Simulation summary

RuCoCu2(1 1 0) slab in P4/mmm, #123, 3.5 Å thin film by PBEsol => specific surface energy 2.23 J m-2
Sc4HfN5 in Immm, B substituting for N (site 3 of 3), 20% B by vdW-DF-cx => DOS within ~0.4 eV of E_F 0.299 states/eV per atom